At the HSE06 hybrid DFT level, a Mo–F defect pair (Mo_In–Fᵢ) in bixbyite In₂O₃ (charge +1, spin 1/2, on the In site with 6 O at a mean 2.19 Å, about C1 symmetry, nucleus: In with 6 O at 2.11 to 2.27 Å, 3.39 Å from the atom with the most spin) (remark: the isotropic part lacks core polarization) shows a Fermi contact hyperfine parameter a of ¹¹⁵In of 107 MHz and a ¹¹⁵In anisotropic HF coupling A_aniso (A∥ = A_iso + 2A_aniso) of 3.32 MHz. At the PBEsol on HSE06 geometries level, As on the In site (AsIn) in InP (charge +1, spin 1/2, about Td symmetry, nucleus: In with 4 P at 2.56 Å, 4.97 Å from the atom with the most spin, mean of 12 alike) (remark: the isotropic part lacks core polarization) shows a Fermi contact hyperfine parameter a of ¹¹⁵In of -3.51 MHz and a ¹¹⁵In anisotropic HF coupling A_aniso (A∥ = A_iso + 2A_aniso) of -0.12 MHz. According to HSE06 hybrid DFT, Re on the Ga site (ReGa) in InGaZnO₄ in P2/m, #10 (Ga and Zn ordered in rows, charge +1, spin 3/2, about C1 symmetry, nucleus: In with 6 O at 2.13 to 2.25 Å, 3.7 Å from the atom with the most spin) (remark: the isotropic part lacks core polarization) has a Fermi contact hyperfine parameter a of ¹¹⁵In of 27.3 MHz and a ¹¹⁵In anisotropic HF coupling A_aniso (A∥ = A_iso + 2A_aniso) of 1.43 MHz.